First-principles data

[HSE] NaLi2NbO4 (Pc): calculated electronic band gap = 6.43 eV
[r²SCAN] Rb2MgHgF6 (R-3m): calculated electronic band gap = 3.74 eV
[r2SCAN+rVV10] TiSnF8 (P-1): calculated electronic band gap = 4.75 eV
[HSE] IBr (Cmcm): calculated electronic band gap = 2.08 eV
[r2SCANh] CaHfLu2O6 (P2_1, No. 4): calculated electronic band gap = 6.42 eV
[HSE] GdLuO3 (R3c, No. 161): calculated electronic band gap = 5.75 eV
[r2SCAN+U] AlF5MnO (Pc, No. 7): calculated electronic band gap = 1.77 eV
[HSE] MoNe2S2 (P-3m1, No. 164): calculated electronic band gap = 1.75 eV
[DD-r2SCANH with spin-orbit coupling] LaSe2Tl (Fd-3m, No. 227): calculated electronic band gap = 2.30 eV
[GGA-PBE] BaCuPrTe3 (Cmcm, No. 63) (remark: 4f levels left out): calculated electronic band gap = 0.55 eV
[GGA-PBE] TiNbBe2 (Fm-3m): calculated electronic band gap = 0.00 eV
[HSE] As2Ge2Te10W5 (P3m1, No. 156): calculated electronic band gap = 0.85 eV